When a single Cu adatom on Au(111) is calculated with transition-state theory on PBEsol with r2SCAN+rVV10's prefactor (remark: the same calculation in r2SCAN+rVV10 missed its lab check on barriers), the hopping rate per path in the easiest direction at 25 °C is 1.3e+10 s⁻¹, the hopping rate per path in the easiest direction at 100 °C is 3.8e+10 s⁻¹ and the hopping rate per path in the easiest direction at 250 °C is 1.3e+11 s⁻¹.
We ran optB88-vdW//rev-vdW-DF2 on SiHI2 adsorbed on I-precovered (6.3 nm⁻²) Si-terminated CoSi2(111) (1.12 nm² cell) (remark: the same calculation in rev-vdW-DF2 missed its lab check on clean surfaces) and found that its ΔE_form with HI, SiH4 and H2 gases as the energy reference is -1.68 eV.
When V_O defect in the interface region of a-Al2O3 on a-InGaZnO4 (1.4 Å into the amorphous Al2O3 from interface 2, total charge 0, reaction: the O vacancy + H2 → 2 H on its cations) is calculated with r2SCAN+rVV10 (remark: one path at one site in one model; not checked against measurements), the ΔE‡ (forward) is 1.30 eV, the reverse activation energy is 1.94 eV and the ΔE = E_final − E_initial is -0.64 eV.
We ran harmonic transition-state theory on r2SCAN+rVV10//rev-vdW-DF2 on PF* dissociation to F* and P* on the Si-terminated Mo3Si(110) surface (remark: the same calculation in rev-vdW-DF2 missed its lab check on barriers) and found that its base-10 logarithm of the forward reaction rate constant in s⁻¹ at 200 °C is 12.3, its base-10 logarithm of the forward reaction rate constant in s⁻¹ at 300 °C is 12.4, its base-10 logarithm of the forward reaction rate constant in s⁻¹ at 400 °C is 12.4 and its log10 of the reverse rate coefficient in s⁻¹ per surface site at 300 °C, for unit coverages of the reacting species is -0.3.
We ran LAK on r2SCAN geometries on an In atom (bonded to 6 O; 2.73 Å from the defect) at interstitial H (charge -1; as a hydroxyl; nearest metals In at 2.6 Å, In at 2.7 Å, In at 2.8 Å, In at 2.9 Å and In at 2.9 Å) in a-In-Zn-O (cation ratio In:Zn = 5:1) (remark: such values missed their lab check, which had only other elements; a learned potential made the glass; it may ionize in a larger cell; metals trap two of the electrons, and in HSE06 such forms are almost never as stable as charge +1; includes a lasting rearrangement of the glass) and found that its ¹¹⁵In NMR quadrupolar coupling parameter C_Q is -338 MHz.
We ran RPBE//rev-vdW-DF2 on the surface reaction CH2C(O)CHC(CH2)O* + O* ⟶ CH2C(O)CHC(CH)O* + OH* on the Rh(211) slab (remark: not checked against measurements) and found that its reaction energy E_rxn, non-interacting separate adsorbates is -0.03 eV.
We ran r2SCAN with semicore states on a Ga atom (bonded to 4 O at 1.80 to 1.90 Å) in amorphous InGaZnO4 with a low mass density of 5.24 g cm⁻³ (defect-free, quenched sample 1) (remark: such values missed their lab check; a learned potential made the glass; the sign means little, as η is near 1) and found that its ⁷¹Ga quadrupolar coupling constant C_Q is -21.1 MHz.
We ran r²SCAN on polar o-ZrO2 co-doped with cation-site Y (3.12%) and anion-site F (1.56%) (stress-free, one quasi-random Zr31YO63F cell) and found that its direction-averaged clamped-strain static permittivity is 25.5, its static dielectric constant along the long a axis at fixed strain is 21.6, its clamped static relative permittivity along b is 27.6 and its εcc(0) at fixed strain, c being the polar axis is 27.4.
When the reaction OH* → H* + O* on Si-terminated tetragonal MoSi2(112) precovered with 14.5 O per nm² (1.24 nm² cell) is calculated with RPBE//rev-vdW-DF2 (remark: the layer has a lower arrangement that the search missed; the surface itself rearranges; counts from the reactant's rearranged layer; the top may be too high, as its layer is in a higher form than the reactant's; may include a further rebuilding of the surface), the coverage-induced shift of the transition-state energy from its clean-surface value, both relative to the gas phase is 0.22 eV.
When the reaction InCl3* + pyridine(g) → InCl3(py)* (py = pyridine) at a top In atom (originally bonded to 5 O) on adsorbate-free In2O3(111) (bixbyite) (1.78 nm² cell) is calculated with RPBE//r2SCAN+rVV10 (remark: not checked against measurements; a state may be metastable; the last uptake includes an O atom's return to its site), the reaction energy for uptake of the ligand is -0.67 eV.
We ran RPBE on asymmetric Σ3 (44-5)/(-2-27) tilt boundary about [1-10] in face-centred cubic copper (remark: the same calculation in r2SCAN missed its lab check) and found that its EGB is 0.553 J m⁻².
When the reaction of CH3C(O)OOH with Si(SiH3)4 in water to give CH3COOH and Si(SiH3)3(OSiH3) (undissociated molecules at 1 mol/L in pure water, no explicit solvent) is calculated with ωB97M-V/SMD//B3LYP-D4 (remark: checked against only a few measurements), the Gibbs free energy of reaction at 25 °C is -468.3 kJ/mol and the ΔrE (electronic) is -472.7 kJ/mol.
When a free-standing (111) slab of monoclinic (P21/c) Hf0.5Zr0.5O2 with 5 cation layers (Hf and Zr in alternate planes, with 3 NH3 taken up on each face per 49 Å² cell) is calculated with LDA on r2SCAN+rVV10 geometries (remark: not checked against measurements; sensitive to the arrangement of H), the abs. face-to-face vacuum-level offset is 0.55 eV.
When the WSSe/MoSe2 heterobilayer with AbA BcB stacking (top layer Se-W-S from the bottom up) (sites lettered from the bottom, anions in capitals, strained to a common lattice) is calculated with r2SCAN+rVV10 (remark: not checked against measurements), the calculated band-gap energy is 1.3 eV.
When an O atom (neighbours Zn at 1.93 Å (which has 4 O), In at 2.03 Å (6 O), In at 2.25 Å (6 O)) in In-Ga-Zn oxide (amorphous, 5:1:6 metal atomic ratio) (defect-free, quenched sample 4, 1 eV broadening, energy scale calibrated to ZnO's measured peak) is calculated with r2SCAN with half a core hole (remark: not checked against measurements; a learned potential made the glass), the O K-edge absorption cross section at the 1st of 2 peaks is 1.02 Mb and the σ_abs at O K-edge peak 2 of 2 is 0.94 Mb.
When (111) cleavage of cubic Ag (Fm-3m, no. 225) (cut between atomic planes 2.37 Å apart) is calculated with r²SCAN, the traction at a rigid opening displacement of 1.05 Å is 8.93 GPa, the traction at a rigid opening displacement of 1.4 Å is 6.34 GPa, the traction at a rigid opening displacement of 1.9 Å is 3.70 GPa, the traction at a rigid opening displacement of 2.6 Å is 1.60 GPa and the traction at a rigid opening displacement of 3.6 Å is 0.38 GPa.
When Ta-doped 2H-WS2 (P63/mmc, 12.5% of W sites substituted, 2.3×10²¹ cm⁻³) (bulk layered crystal, periodic array of neutral dopants, at the undoped r2SCAN+rVV10 lattice, no spin-orbit coupling) is calculated with HSE06 on r2SCAN+rVV10 geometries (remark: this method missed its lab check), the calculated energy gap change due to doping, between the band edges of host character is -0.215 eV.
When the reaction of SiH2Cl2 with (CH3)2NNH2 to form SiHCl2NHN(CH3)2 and H2 in the gas phase is calculated with CCSD(T)//ωB97X-D3(BJ), the enthalpy change from reactants to products at 298 K is -68.0 kJ/mol.
When gas-phase TaCl5(PH3) fragmentation yielding TaCl5 and PH3 is calculated with r2SCAN-D4//ωB97X-D3(BJ) (remark: not checked against measurements), the bond strength (BDE, 0 K) is 0.59 eV.
We ran LDA on the zinc-blende phase of Al0.67Sc0.33N in which beryllium substitution for 12.5% of the cations is compensated by vacancies on 4.17% of the nitrogen sublattice (stress-free, one quasi-random Al26Sc16Be6N46 cell) (remark: not checked against measurements) and found that its lattice parameter a is 4.466 Å.
We ran a collision-limit estimate on PBE0-D3(BJ) on the gas-phase reaction SnMe3F → SnMe3 + F (remark: not checked against measurements) and found that its log10 of the upper limit to the high-pressure-limit rate constant (s⁻¹) at 200 °C is -38.6, its log10 of the upper limit to the high-pressure-limit rate constant (s⁻¹) at 300 °C is -28.9 and its log10 of the upper limit to the high-pressure-limit rate constant (s⁻¹) at 400 °C is -22.0.
When Cu3Ti-type Cu3Sn (r2SCAN structure, axes a < c < b) is calculated with r²SCAN, the areal ballistic conductance for transport normal to the (001) plane is 0.734 ×10¹⁵ S/m², the areal ballistic conductance for transport normal to the (100) plane is 0.744 ×10¹⁵ S/m², the areal ballistic conductance for transport normal to the (010) plane is 0.800 ×10¹⁵ S/m², the areal ballistic conductance for transport normal to the (110) plane is 0.795 ×10¹⁵ S/m², the areal ballistic conductance for transport normal to the (101) plane is 0.783 ×10¹⁵ S/m² and the areal ballistic conductance for transport normal to the (011) plane is 0.757 ×10¹⁵ S/m².
When Ru(tmm)(CO) adsorbed on Ru/Si-terminated CsCl-type RuSi(110) (tmm: trimethylenemethane) is calculated with rev-vdW-DF2, the q_Bader(ads) is -0.79 e, the Δφ on adsorption at 0.97 nm² per adsorbate is -0.34 eV and the highest adsorbate normal-mode frequency (harmonic approximation) is 3104 cm-1.
When Sc(CH3NC(CH3)NCH2)Cp2 adsorbed on Al/Sc-terminated Al3Sc(111) is calculated with rev-vdW-DF2 (remark: some starts fell apart, so it may be short-lived), the q_Bader(ads) is -0.73 e, the Δφ on adsorption at 2.03 nm² per adsorbate is -0.82 eV and the highest adsorbate normal-mode frequency (harmonic approximation) is 3148 cm-1.